compound	symmetry	method	largest site-resolved magnetic moment [Bohr magnetons]	saturation magnetisation μ_0M_s [T]	E(lowest non-FM order) − E(FM) [meV per magnetic atom]
BaMnO2	Pna21	r2SCAN+U+rVV10	3.90	0.00	-75